Calculated properties

Formula  Symmetry  System  Theory  Result
CdZnO2  P3m1  -2.25% biaxial strain in the (0001) plane  r²SCAN+rVV10  computed band gap 0.3 eV
Sr₂HfSnO₆  P4/mmm  at 6 GPa  GGA-PBEsol  volume change -3.282 %
PtNiGeSi  P2₁/m  +3% uniaxial strain along [100]  GGA-PBE  average volume per atom 15 Å3/atom
V₃B₄  Immm  +1.6% biaxial strain in the (001) plane  r2SCAN meta-GGA  computed band gap 0.0 eV